With r2SCAN+rVV10, we obtain for a-Ge₂₂In₁₃Se₆₅ (remark: a learned potential made the glass) a harmonic specific heat at 500 K of 0.298 J/g·K and a harmonic specific heat at 600 K of 0.299 J/g·K.

With r2SCAN+rVV10, we obtain for amorphous 60.2Ta₂O₅-25Al₂O₃-14.8ZrO₂ (mol%) (remark: a learned potential made the glass) a harmonic specific heat at 100 K of 0.141 J/g·K, a harmonic specific heat at 150 K of 0.210 J/g·K, a harmonic specific heat at 200 K of 0.265 J/g·K, a harmonic specific heat at 250 K of 0.308 J/g·K, a harmonic specific heat at 300 K of 0.341 J/g·K and a harmonic specific heat at 400 K of 0.385 J/g·K.

Calculations on a-Hf₀.₇₃Si₀.₂₇O₀.₈₃₉N₀.₇₇₄ with r2SCAN+rVV10 (remark: a learned potential made the glass) yield a harmonic specific heat at 100 K of 0.117 J/g·K, a harmonic specific heat at 150 K of 0.173 J/g·K, a harmonic specific heat at 200 K of 0.219 J/g·K, a harmonic specific heat at 250 K of 0.255 J/g·K, a harmonic specific heat at 300 K of 0.283 J/g·K and a harmonic specific heat at 400 K of 0.322 J/g·K.

With r2SCAN+rVV10, we obtain for a-Sb₂₂Ge₂₀Se₃₁Te₂₇ (remark: a learned potential made the glass) a harmonic specific heat at 500 K of 0.246 J/g·K and a harmonic specific heat at 600 K of 0.247 J/g·K.

With r2SCAN+rVV10, we obtain for amorphous 50.4Nb₂O₅-30.1TiO₂-19.5PbO (mol%) (remark: a learned potential made the glass) a harmonic specific heat at 100 K of 0.190 J/g·K, a harmonic specific heat at 150 K of 0.282 J/g·K, a harmonic specific heat at 200 K of 0.353 J/g·K, a harmonic specific heat at 250 K of 0.406 J/g·K, a harmonic specific heat at 300 K of 0.446 J/g·K and a harmonic specific heat at 400 K of 0.498 J/g·K.

With r2SCAN+rVV10, we obtain for a-Si₅₇C₃₁N₁₂ (ρ = 2.736 g/cm³) (remark: a learned potential made the glass) a harmonic specific heat at 500 K of 0.959 J/g·K and a harmonic specific heat at 600 K of 1.01 J/g·K.

With r2SCAN+rVV10, we obtain for a-Al₀.₅₃Hf₀.₄₇O₀.₈₃₂N₀.₆₀₂ (remark: a learned potential made the glass) a harmonic specific heat at 500 K of 0.436 J/g·K and a harmonic specific heat at 600 K of 0.455 J/g·K.

With r2SCAN+rVV10, we obtain for amorphous As12Ge8S80 (remark: a learned potential made the glass) a harmonic specific heat at 100 K of 0.323 J/g·K, a harmonic specific heat at 150 K of 0.417 J/g·K, a harmonic specific heat at 200 K of 0.479 J/g·K, a harmonic specific heat at 250 K of 0.518 J/g·K, a harmonic specific heat at 300 K of 0.544 J/g·K and a harmonic specific heat at 400 K of 0.573 J/g·K.

Calculations on a-As₃₀Si₂₄Te₂₆Se₂₀ with r2SCAN+rVV10 (remark: a learned potential made the glass) yield a harmonic specific heat at 500 K of 0.309 J/g·K and a harmonic specific heat at 600 K of 0.312 J/g·K.

With r2SCAN+rVV10, we obtain for amorphous 78.8HfO₂-21.2Al₂O₃ (mol%) (remark: a learned potential made the glass) a harmonic specific heat at 500 K of 0.398 J/g·K and a harmonic specific heat at 600 K of 0.413 J/g·K.

With r2SCAN+rVV10, we obtain for a-Ge₃₈S₆₂ (remark: a learned potential made the glass) a harmonic specific heat at 500 K of 0.503 J/g·K and a harmonic specific heat at 600 K of 0.509 J/g·K.

Calculations on amorphous Ge28Ga17Se55 with r2SCAN+rVV10 (remark: a learned potential made the glass) yield a harmonic specific heat at 500 K of 0.324 J/g·K and a harmonic specific heat at 600 K of 0.326 J/g·K.

Calculations on amorphous 81SnO₂-12.5In₂O₃-6.5Al₂O₃ (mol%) with r2SCAN+rVV10 (remark: a learned potential made the glass) yield a harmonic specific heat at 100 K of 0.158 J/g·K, a harmonic specific heat at 150 K of 0.238 J/g·K, a harmonic specific heat at 200 K of 0.302 J/g·K, a harmonic specific heat at 250 K of 0.350 J/g·K, a harmonic specific heat at 300 K of 0.386 J/g·K and a harmonic specific heat at 400 K of 0.432 J/g·K.

Calculations on amorphous Si61La30B9 oxide with r2SCAN+rVV10 (remark: a learned potential made the glass) yield a harmonic specific heat at 100 K of 0.215 J/g·K, a harmonic specific heat at 150 K of 0.314 J/g·K, a harmonic specific heat at 200 K of 0.394 J/g·K, a harmonic specific heat at 250 K of 0.458 J/g·K, a harmonic specific heat at 300 K of 0.511 J/g·K and a harmonic specific heat at 400 K of 0.590 J/g·K.

With r2SCAN+rVV10, we obtain for a-Si₉₀H₁₀ (ρ = 2.382 g/cm³) (remark: a learned potential made the glass) a harmonic specific heat at 500 K of 0.868 J/g·K and a harmonic specific heat at 600 K of 0.895 J/g·K.

With r2SCAN+rVV10, we obtain for amorphous B69C31 at 2.101 g/cm³ (remark: a learned potential made the glass) a harmonic specific heat at 100 K of 0.172 J/g·K, a harmonic specific heat at 150 K of 0.393 J/g·K, a harmonic specific heat at 200 K of 0.638 J/g·K, a harmonic specific heat at 250 K of 0.871 J/g·K, a harmonic specific heat at 300 K of 1.08 J/g·K and a harmonic specific heat at 400 K of 1.40 J/g·K.

With r2SCAN, we obtain for Fe₆₅B₂₅Si₁₀ metallic glass (remark: a learned potential made the glass) a harmonic specific heat at 100 K of 0.234 J/g·K, a harmonic specific heat at 150 K of 0.345 J/g·K, a harmonic specific heat at 200 K of 0.417 J/g·K, a harmonic specific heat at 250 K of 0.464 J/g·K, a harmonic specific heat at 300 K of 0.496 J/g·K and a harmonic specific heat at 400 K of 0.534 J/g·K.

Calculations on a-Al₀.₅₃Y₀.₄₇O₀.₇₆₆N₀.₄₉ with r2SCAN+rVV10 (remark: a learned potential made the glass) yield a harmonic specific heat at 500 K of 0.651 J/g·K and a harmonic specific heat at 600 K of 0.677 J/g·K.

Calculations on amorphous Hf74Al18La8 oxynitride with 25% N with r2SCAN+rVV10 (remark: a learned potential made the glass) yield a harmonic specific heat at 100 K of 0.120 J/g·K, a harmonic specific heat at 150 K of 0.177 J/g·K, a harmonic specific heat at 200 K of 0.223 J/g·K, a harmonic specific heat at 250 K of 0.258 J/g·K, a harmonic specific heat at 300 K of 0.284 J/g·K and a harmonic specific heat at 400 K of 0.318 J/g·K.

With r2SCAN+rVV10, we obtain for a-Ge₃₉Te₃₃Se₂₈ (remark: a learned potential made the glass) a harmonic specific heat at 100 K of 0.199 J/g·K, a harmonic specific heat at 150 K of 0.231 J/g·K, a harmonic specific heat at 200 K of 0.246 J/g·K, a harmonic specific heat at 250 K of 0.254 J/g·K, a harmonic specific heat at 300 K of 0.258 J/g·K and a harmonic specific heat at 400 K of 0.263 J/g·K.

With r2SCAN+rVV10, we obtain for a-Ba₂₀Ti₂₀O₆₀ (remark: a learned potential made the glass) a harmonic specific heat at 500 K of 0.483 J/g·K and a harmonic specific heat at 600 K of 0.497 J/g·K.

With r2SCAN+rVV10, we obtain for a-Ge₂₃Sb₂₂In₆Se₄₉ (remark: a learned potential made the glass) a harmonic specific heat at 100 K of 0.207 J/g·K, a harmonic specific heat at 150 K of 0.241 J/g·K, a harmonic specific heat at 200 K of 0.256 J/g·K, a harmonic specific heat at 250 K of 0.264 J/g·K, a harmonic specific heat at 300 K of 0.269 J/g·K and a harmonic specific heat at 400 K of 0.274 J/g·K.

With r2SCAN+rVV10, we obtain for amorphous 62.9SiO₂-14.3La₂O₃-22.9TiO₂ (mol%) (remark: a learned potential made the glass) a harmonic specific heat at 100 K of 0.220 J/g·K, a harmonic specific heat at 150 K of 0.328 J/g·K, a harmonic specific heat at 200 K of 0.413 J/g·K, a harmonic specific heat at 250 K of 0.481 J/g·K, a harmonic specific heat at 300 K of 0.536 J/g·K and a harmonic specific heat at 400 K of 0.616 J/g·K.

With r2SCAN+rVV10, we obtain for amorphous 78.6In₂O₃-10.7SiO₂-10.7ZnO (mol%) (remark: a learned potential made the glass) a harmonic specific heat at 100 K of 0.170 J/g·K, a harmonic specific heat at 150 K of 0.246 J/g·K, a harmonic specific heat at 200 K of 0.303 J/g·K, a harmonic specific heat at 250 K of 0.344 J/g·K, a harmonic specific heat at 300 K of 0.374 J/g·K and a harmonic specific heat at 400 K of 0.411 J/g·K.

With r2SCAN, we obtain for Zr₇₆Cu₂₄ metallic glass (remark: a learned potential made the glass) a harmonic specific heat at 100 K of 0.215 J/g·K, a harmonic specific heat at 150 K of 0.254 J/g·K, a harmonic specific heat at 200 K of 0.271 J/g·K, a harmonic specific heat at 250 K of 0.279 J/g·K, a harmonic specific heat at 300 K of 0.284 J/g·K and a harmonic specific heat at 400 K of 0.288 J/g·K.

With r2SCAN+rVV10, we obtain for amorphous 40La₂O₃-35Ta₂O₅-25Al₂O₃ (mol%) (remark: a learned potential made the glass) a harmonic specific heat at 100 K of 0.151 J/g·K, a harmonic specific heat at 150 K of 0.220 J/g·K, a harmonic specific heat at 200 K of 0.274 J/g·K, a harmonic specific heat at 250 K of 0.314 J/g·K, a harmonic specific heat at 300 K of 0.344 J/g·K and a harmonic specific heat at 400 K of 0.384 J/g·K.

Calculations on Co₇₃Nb₁₆Si₁₁ metallic glass with r2SCAN (remark: a learned potential made the glass) yield a harmonic specific heat at 500 K of 0.396 J/g·K and a harmonic specific heat at 600 K of 0.400 J/g·K.

With r2SCAN+rVV10, we obtain for amorphous 61ZrO₂-39SiO₂ (mol%) (remark: a learned potential made the glass) a harmonic specific heat at 100 K of 0.200 J/g·K, a harmonic specific heat at 150 K of 0.312 J/g·K, a harmonic specific heat at 200 K of 0.402 J/g·K, a harmonic specific heat at 250 K of 0.471 J/g·K, a harmonic specific heat at 300 K of 0.525 J/g·K and a harmonic specific heat at 400 K of 0.599 J/g·K.

Calculations on a-Ge₃₁As₁₉Se₅₀ with r2SCAN+rVV10 (remark: a learned potential made the glass) yield a harmonic specific heat at 500 K of 0.321 J/g·K and a harmonic specific heat at 600 K of 0.323 J/g·K.

Calculations on Ni₄₈Zr₂₇P₂₅ metallic glass with r2SCAN (remark: a learned potential made the glass) yield a harmonic specific heat at 500 K of 0.397 J/g·K and a harmonic specific heat at 600 K of 0.402 J/g·K.

Calculations on amorphous 48.1Al₂O₃-28.1TiO₂-23.7HfO₂ (mol%) with r2SCAN+rVV10 (remark: a learned potential made the glass) yield a harmonic specific heat at 500 K of 0.690 J/g·K and a harmonic specific heat at 600 K of 0.723 J/g·K.

Calculations on amorphous Zr29Hf3.5La2.1O60.2N5.2 with r2SCAN+rVV10 (remark: a learned potential made the glass) yield a harmonic specific heat at 100 K of 0.164 J/g·K, a harmonic specific heat at 150 K of 0.255 J/g·K, a harmonic specific heat at 200 K of 0.326 J/g·K, a harmonic specific heat at 250 K of 0.378 J/g·K, a harmonic specific heat at 300 K of 0.415 J/g·K and a harmonic specific heat at 400 K of 0.461 J/g·K.